DFT results

At the MACE-MPA-0 (machine-learned potential) level, TiCo2Al [Fm-3m, #225] (in the unit cell of TiAg2Al) shows a lowest zone-center optical phonon frequency (negative if imaginary) of 96.66 cm-1.